Simulation summary

| compound | space group | case | method | remark | result |
|---|---|---|---|---|---|
| tetragonal MoRh3Al2 | P4/mmm | +1.5% [001] uniaxial strain, lateral dimensions fixed | DFT-LDA | doubtful: the average over energy may be far from the value at the Fermi level itself, and can even change the other way | density of states within about 0.2 eV of the Fermi level 0.425 states/eV per atom |
| hexagonal Ti2InN | P6_3/mmc | - | RPA@r2SCAN | doubtful: it includes the strain energy of another functional's geometry | formation energy -1.09 eV per atom |
| tetragonal Ti4CoHg3 | P4/mmm | - | HSE12 | - | density of states within about 0.2 eV of the Fermi level 0.302 states/eV per atom; spin polarisation near the Fermi level 36.56 %; largest spin moment on one atom 1.911 μB |
| orthorhombic FeCo3Ni2 | Amm2 | - | PET-OMat-S (machine-learned potential) | - | volume 10.7 Å³ per atom |
| NbPd2 | Immm | at 9 GPa | HSE06 hybrid DFT | - | calculated band gap 0.00 eV |
| trigonal YHBrI | P-3m1 | - | GW (G₀W₀@HSE06) | - | calculated smallest direct gap 5.161 eV |
| tetragonal ordered Mg0.25Cd0.25Zn0.5S | I-42m | (001) in-plane biaxial strain of +2.25% | r2SCAN meta-GGA | - | hole mass (harmonic mean over directions) 0.559 m_e; energy relative to the unstrained cell 4.470 meV/atom; mean in-plane stress, positive in tension 1.461 GPa |
| triclinic C6H12Te2 | P-1 | lattice fixed to that of C6H12Se2 | r2SCAN+D3(BJ) | doubtful | hole mass (harmonic mean over directions) 2.646 m_e |